Task: estimate the TASK on r2SCAN geometries result for SiGe (F-43m) with B replacing 3.7% of the Si atoms (8.7×10²⁰ cm⁻³) (ordered alloy supercell, periodic charge-neutral doping, pristine r2SCAN lattice constants, SOC not included) (remark: not checked against measurements).
Answer: calculated band gap of the undoped host 1.105 eV

Task: estimate the r²SCAN result for R3m InGaZnO4 with 25% of the Zn atoms replaced by Hf (3.1×10²¹ cm⁻³) (layered Ga/Zn ordering, periodically repeated neutral impurities, r2SCAN lattice of the pure host crystal, spin-orbit coupling not included) (remark: not checked against measurements).
Answer: calculated band gap of the undoped host 1.748 eV

Q: What does r²SCAN give for 3C-SiC:N (F-43m, 0.926% of C sites, [N] = 4.5×10²⁰ cm⁻³) (non-SOC calculation, ordered array of neutral impurities, host at its undoped r2SCAN lattice constants) (remark: not checked against measurements)?
A: The calculated band gap of the undoped host is 1.720 eV.

Task: estimate the r²SCAN result for InAs (F-43m) with C on 3.12% of the In sites (5.6×10²⁰ cm⁻³) (periodic array of neutral dopants, at the undoped r2SCAN+rVV10 lattice, no spin-orbit coupling) (remark: not checked against measurements).
Answer: calculated band gap of the undoped host 0.134 eV

Q: What does HSE06 on r2SCAN geometries give for Mo-doped ZnO (P63mc, 6.25% of Zn sites substituted, 2.6×10²¹ cm⁻³) (non-SOC calculation, ordered array of neutral impurities, host at its undoped r2SCAN lattice constants) (remark: not checked against measurements)?
A: The calculated band gap of the undoped host is 2.514 eV.

Q: What does HSE06 on r2SCAN geometries give for In2O3 (Ia-3) with Si on 6.25% of the In sites (1.9×10²¹ cm⁻³) (periodic array of neutral dopants, site beside 6 O, at the undoped r2SCAN lattice, site symmetry -3, no spin-orbit coupling) (remark: not checked against measurements)?
A: The calculated band gap of the undoped host is 2.587 eV.

Q: What does LAK on r2SCAN geometries give for GaAs (F-43m) with 6.25% of the As atoms replaced by Te (1.4×10²¹ cm⁻³) (non-SOC calculation, ordered array of neutral impurities, host at its undoped r2SCAN lattice constants) (remark: not checked against measurements)?
A: The calculated band gap of the undoped host is 1.404 eV.

Q: What does TASK on r2SCAN geometries give for GaN (P63mc) with Ge on 2.08% of the Ga sites (9.2×10²⁰ cm⁻³) (periodic array of neutral dopants, at the undoped r2SCAN lattice, no spin-orbit coupling) (remark: not checked against measurements)?
A: The calculated band gap of the undoped host is 2.979 eV.

Q: What does LAK on r2SCAN geometries give for GaAs (F-43m) with Cd on 1.56% of the Ga sites (3.4×10²⁰ cm⁻³) (periodic array of neutral dopants, at the undoped r2SCAN lattice, no spin-orbit coupling) (remark: not checked against measurements)?
A: The calculated band gap of the undoped host is 1.416 eV.

Task: estimate the HSE06 on r2SCAN geometries result for the 4H polytype of SiC (P6₃mc) in which boron occupies 1.56% of the silicon sites (7.6×10²⁰ dopants per cm³) (ordered array of neutral impurities on hexagonal (h) sites, 4 nearest-neighbor C, pure host's r2SCAN lattice, local symmetry 3m, spin-orbit coupling neglected) (remark: not checked against measurements).
Answer: calculated band gap of the undoped host 3.136 eV

Q: What does HSE06 on r2SCAN geometries give for the 4H polytype of SiC (P6₃mc) in which nitrogen occupies 1.56% of the carbon sites (7.6×10²⁰ dopants per cm³) (uncharged dopants in a regular array, each on a quasi-cubic site next to 4 silicon atoms, r2SCAN lattice as before doping, 3m symmetry at the dopant, SOC ignored) (remark: not checked against measurements)?
A: The calculated band gap of the undoped host is 3.136 eV.

Task: estimate the LAK on r2SCAN geometries result for B-doped Ge (Fd-3m, 3.4×10²⁰ cm⁻³, 0.781 at.% substitutional B) (periodic arrangement of neutral dopant atoms, undoped bulk r2SCAN cell dimensions, without spin-orbit coupling, E_CBM evaluated at L) (remark: not checked against measurements).
Answer: calculated band gap of the undoped host 0.754 eV

Q: What does r²SCAN give for β-Ga2O3 (C2/m) with Ta on 8.33% of the Ga sites (3.2×10²¹ cm⁻³) (periodic array of neutral dopants, site beside 6 O, at the undoped r2SCAN lattice, no spin-orbit coupling) (remark: not checked against measurements)?
A: The calculated band gap of the undoped host is 2.965 eV.

Q: What does r²SCAN give for phosphorus-doped Si3Ge (space group P-4m2) at a dopant concentration of 1.5×10²¹ cm⁻³ (12.5% of the germanium sites) (ordered alloy supercell, periodic charge-neutral doping, pristine r2SCAN lattice constants, SOC not included) (remark: not checked against measurements)?
A: The calculated band gap of the undoped host is 0.553 eV.

Q: What does LAK on r2SCAN geometries give for F-substituted R3m InGaZnO4 (O-site fraction 1.56%, dopant density 7.7×10²⁰ cm⁻³) (crystal with Ga and Zn in separate layers, periodic array of neutral dopants, site beside 1 Ga and 3 Zn, at the undoped r2SCAN lattice, site symmetry 3m, no spin-orbit coupling) (remark: not checked against measurements)?
A: The calculated band gap of the undoped host is 1.978 eV.

Q: What does LAK on r2SCAN geometries give for SiGe (F-43m) with Al on 0.926% of the Ge sites (2.2×10²⁰ cm⁻³) (ordered alloy, periodic array of neutral dopants, at the undoped r2SCAN lattice, no spin-orbit coupling) (remark: not checked against measurements)?
A: The calculated band gap of the undoped host is 1.112 eV.